{"formula": "LuCuOTe", "sg": "P4/nmm, tetragonal", "xc": "HISS", "V/N [Å^3/atom]": 18}
{"formula": "KBa2InBr6", "sg": "R3, rhombohedral", "xc": "MACE-MPA-0 (machine-learned potential)", "lowest optical-branch frequency at the BZ center (negative for an imaginary mode) [cm⁻¹]": 35.05}
{"formula": "Ba2AgO2Br", "sg": "R-3m, rhombohedral", "xc": "r2SCANh", "calculated E_g (direct) [eV]": 3.793}
{"formula": "Sr2Bi2O7", "sg": "Imma, orthorhombic", "case": "-2.4% strain along [001], no Poisson relaxation", "xc": "r2SCAN+D3(BJ)+SOC", "calculated bandgap [eV]": 0.9}
{"formula": "Hf2GeN", "sg": "P6_3/mmc, hexagonal", "xc": "GGA-PBEsol", "bulk modulus B_0 [GPa]": 182}
{"formula": "HgZn4Se3Te2", "sg": "Imm2", "xc": "PET-OMat-S (machine-learned potential)", "lowest optical-branch frequency at the BZ center (negative for an imaginary mode) [cm⁻¹]": 22.44, "orientation-averaged phonon thermal conductivity at 300 K [W m⁻¹ K⁻¹]": 2.003, "isotopically pure lattice thermal conductivity κ_pure at 300 K, averaged over x, y and z [W m⁻¹ K⁻¹]": 2.041}
{"formula": "BaGa2H6", "sg": "R3m, rhombohedral", "xc": "r2SCAN+D3(BJ)", "remark": "without LO-TO splitting", "top zone-centre optical mode [cm⁻¹]": 1846}
{"formula": "ordered Sn0.5Ge0.5Se2", "sg": "C2, monoclinic", "case": "uniaxial strain ∥ [100]: -3%", "xc": "r²SCAN", "lowest optical-branch frequency at the BZ center (negative for an imaginary mode) [cm⁻¹]": 49.56}
{"formula": "Rb6Au4BrCl", "sg": "I4/mmm", "xc": "BEEF-vdW", "V/N [Å^3/atom]": 38}
{"formula": "NbAu4", "sg": "I4/m", "xc": "r²SCAN", "density of electronic states g(E) within roughly 0.4 eV on either side of the Fermi level [states/eV per atom]": 0.717}
{"formula": "CrIr3", "sg": "Pm-3m, cubic", "xc": "PET-OMat-S (machine-learned potential)", "V/N [Å^3/atom]": 14}
{"formula": "Sr4GeS5", "sg": "I4, tetragonal", "case": "at p = 2 GPa", "xc": "GGA-PBEsol", "calculated E_g (direct) [eV]": 2.394}